r2SCAN on HSE06 geometries run on m-HfO2, Nb incorporated on the Hf sublattice next to an interstitial N atom (Nb_Hf–N_i), charge -1, spin 1/2, about C1 symmetry, nucleus: Hf with 7 O at 2.02 to 2.28 Å, 3.28 Å from the atom with the most spin (remark: this charge is never the stable one) finished: Voronoi spin population of the atom = 0.000 electrons
hybrid DFT (HSE06) run on 4H-SiC (space group P63mc), P incorporated on the C sublattice next to Sc incorporated on the Si sublattice (P_C–Sc_Si), 4H polytype, charge +1, spin 1/2, on the quasi-cubic site of C and the quasi-cubic site of Si, about Cs symmetry, nucleus: C with 3 Si at 1.83 to 1.85 Å and 1 Sc at 2.07 Å, 3.68 Å from the atom with the most spin, mean of 2 alike finished: Voronoi spin population of the atom = 0.018 electrons, s-projected spin magnetization within the atom's PAW sphere = 0.001 electrons, p contribution to the site's PAW-sphere spin magnetisation = 0.010 electrons
r2SCAN on HSE06 geometries run on diamond cubic Si, substitutional Ga next to an interstitial Cr atom (Ga_Si–Cr_i), charge 0, spin 5/2, about C3v symmetry, nucleus: Ga with 4 Si at 2.33 to 2.47 Å and 1 Cr at 2.51 Å, part of the defect, 2.51 Å from the atom with the most spin finished: Voronoi spin population of the atom = 0.068 electrons
DD-PBE0 on HSE06 geometries run on zinc-blende GaP, Mg incorporated on the Ga sublattice next to an interstitial H atom (Mg_Ga–H_i), charge -1, spin 1/2, about Cs symmetry, nucleus: Ga with 4 P at 2.34 to 2.37 Å and 1 H at 2.61 Å, 3.88 Å from the atom with the most spin, mean of 2 alike (remark: this charge is never the stable one) finished: Voronoi spin population of the atom = 0.011 electrons
PBEsol on HSE06 geometries run on ZrHfO4 (space group Pc), Ta incorporated on the Hf sublattice next to Y incorporated on the Zr sublattice (Ta_Hf–Y_Zr), polar orthorhombic phase, Hf and Zr in alternate (001) planes, charge +1, spin 1/2, about C1 symmetry, nucleus: Y with 8 O at 2.19 to 3.02 Å, part of the defect, 2.38 Å from the atom with the most spin (remark: a lower, rearranged state exists) finished: Voronoi spin population of the atom = -0.002 electrons
DD-PBE0 on HSE06 geometries run on m-ZrO2, Ga incorporated on the Zr sublattice next to Ta incorporated on the Zr sublattice (Ga_Zr–Ta_Zr), charge -1, spin 1/2, about C1 symmetry, nucleus: Zr with 7 O at 2.06 to 2.33 Å, 3.27 Å from the atom with the most spin finished: Voronoi spin population of the atom = 0.062 electrons